Computed values

Crystal; Symmetry; Functional; Result
Y2VIr3; R-3m; PBEsol with spin–orbit coupling; "superconducting gap Δ 0.018 meV; λL 56 nm; coherence length 3600 nm; electronic specific heat coefficient γ including electron-phonon enhancement 13 mJ/(K² mol of formula units); N(EF) for both spins 0.66 per eV per atom; Drude plasma energy 4.1 eV"
fluorite-type PtGa2; Fm-3m; r2SCAN meta-GGA; "superconducting gap Δ 0.35 meV; relative variation of the superconducting energy gap Δ 20 %; λL 30 nm; coherence length 410 nm; electronic specific heat coefficient γ including electron-phonon enhancement 4.2 mJ/(K² mol of formula units); N(EF) for both spins 0.36 per eV per atom"
cubic RhBe; Pm-3m; r2SCAN meta-GGA; "superconducting gap Δ 0.026 meV; λL 26 nm; coherence length 4200 nm; electronic specific heat coefficient γ including electron-phonon enhancement 4.0 mJ/(K² mol of formula units); N(EF) for both spins 0.63 per eV per atom; Drude plasma energy 8.8 eV"
tetragonal ZrCuSn2; P4/nmm; PBEsol with spin–orbit coupling; "superconducting gap Δ 0.081 meV; λL 56 nm; coherence length 910 nm; electronic specific heat coefficient γ including electron-phonon enhancement 7.0 mJ/(K² mol of formula units); N(EF) for both spins 0.51 per eV per atom; Drude plasma energy 4.2 eV"